compound, method, remark, Eb of the adatom relative to the free atom (negative = bound) [eV]
a single Bi adatom on Al(111), RPBE, the same calculation in r2SCAN+rVV10 missed its lab check on metal adatoms, -2.521